Computed values

- LaAlGe (I41md), neutral Al-on-Ge antisite, 30-atom cell, from the pure elements: DFT (PBE) formation energy 0.59 eV
- Li2HCl (#166), (11-20) surface, 5.0 Å thick film: DFT (PBEsol) distance between the film's outermost nuclei 3.720 Å, shortest distance between two atoms 2.024 Å
- AlGaN2 (#115), (100) surface, 14.1 Å thick film: DFT (PBE) (remark: doubtful: it includes the strain energy of another functional's geometry) surface energy 2.00 J/m2
- Sn2Ge3SiN8 (#12), neutral missing N atom (next to 1 Ge, 1 Si and 2 Sn), 28-atom host supercell: DFT (PBEsol) mean outward shift of the defect site's first shell of neighbours -0.004 Å, largest shift of a host atom 0.309 Å
- NbWS4 (#6), nanosheet, 2-layer slab: PBE+D3(BJ) work function 5.92 eV
- In2Sb2SeTe5 (#8): PET-OMat-S (machine-learned potential) lowest optical phonon at the zone centre (negative if imaginary) 16.41 cm⁻¹
- Bi4Te3S3, nanosheet: HSE06 hybrid DFT calculated band gap 1.00 eV
- NiFe (P-6m2), (11-20) surface, 7.4 Å film: DFT (PBEsol) net magnetic moment 1.71 μB/atom
- CaBiS2F, Br substitutional on S (4-fold site) in a sheet, 12.5% Br substitution: DFT (PBE) (remark: doubtful) work function 5.23 eV
- Ti3CN2 (#164), neutral N self-interstitial, 24-atom host supercell: DFT (PBE) density of states within about 0.4 eV of the Fermi level 0.334 states/eV per atom
- NbGe2 (I4/mmm), (001) surface, 4.2 Å film: DFT (PBEsol) density of states within about 0.2 eV of the Fermi level 0.708 states/eV per atom
- TiWO5 (Pmn21), (100) surface, 5.7 Å film: vdW-DF-C09 electron affinity 5.14 eV
- NiAu (#12), (001) surface, 17.1 Å thick film: DFT (PBEsol) net magnetic moment 0.23 μB/atom
- InSe (R3m), sheet, 2 layers: optB88-vdW cleavage energy 0.29 J/m2
- Sc2CO (#166): SevenNet-l3i5 (machine-learned potential) volume 12.1 Å³/atom
- Ge4S2SeTe (#6), nanosheet, thickness 1 layer: GLLB-SC hole mass (harmonic mean over directions) 0.381 m_e